N₂O (Pnma, #62)
functional: HSE
calculated smallest valence-to-conduction band separation at the same k-point: 7.59 eV

SrYSi4N7 (P63mc)
functional: HSE
calculated smallest valence-to-conduction band separation at the same k-point: 4.33 eV

ZnAl₂GeN₄ (I4̄2m, #121)
functional: HSEsol
calculated smallest valence-to-conduction band separation at the same k-point: 4.35 eV
ρ: 4.83 g/cc
energy above the convex hull of competing phases: 11 meV atom⁻¹

Sn₂IF₃ (C222₁, #20)
functional: HSE
calculated smallest valence-to-conduction band separation at the same k-point: 3.56 eV
calculated band-gap energy (incl. SOC): 3.27 eV
ρ: 4.75 g/cc
energy above the convex hull of competing phases: -2 meV atom⁻¹